First-principles data

CaCu2Ga5 (Immm, #71)
functional: DFT-r2SCAN
copper 3d occupation number per atom: 9.7
Cu 3d-band center vs. EF (occupied states): -3.95 eV
gallium 4s occupation number per atom: 1.2
Ga 4s-band center vs. EF (occupied states): -6.50 eV
gallium 4p occupation number per atom: 2.3
Ga 4p-band center vs. EF (occupied states): -3.89 eV

Pd8Sn2S (Immm, #71)
functional: DFT-r2SCAN
calculated band gap Eg: 0.0 eV

AcScPuO6 (P-31c, #163)
functional: r2SCAN+U
Vzz at the Sc nucleus: 1.29 ×10²¹ V/m²
quadrupole asymmetry parameter for scandium: 0.00
magnitude of CQ(Sc): 6.87 MHz
highest nuclear quadrupole resonance frequency of scandium: 1.47 MHz
Vzz at the Ac nucleus: -8.92 ×10²¹ V/m²
quadrupole asymmetry parameter for actinium: 0.00

La2Ag2O2TeS (P4mm)
functional: DFT-r2SCAN
electron effective mass for density of states calculations: 0.36 mₑ
electron effective density of states (Nc) at 300 K: 5.5e+18 cm⁻³
energy offset of the second conduction band from the first: 0.86 eV
hole effective mass mp*: 0.60 mₑ
density-of-states mass md* for holes: 2.0 mₑ
effective density of states in the valence band at 300 K: 7.3e+19 cm⁻³